{"formula": "LiSr₃TaO₆", "sg": "R3̄c", "xc": "TASK", "calculated excess of the least direct gap over the band gap in TASK [eV]": 0.02}